## InGaB₂As₂P₂ in P1, #1
HSE06 hybrid DFT results
remark: doubtful: it includes the strain energy of another functional's geometry
ΔH_mix relative to InGaB₂As₄ (Cm) and InGaB₂P₄ (Cm): 13.19 meV per atom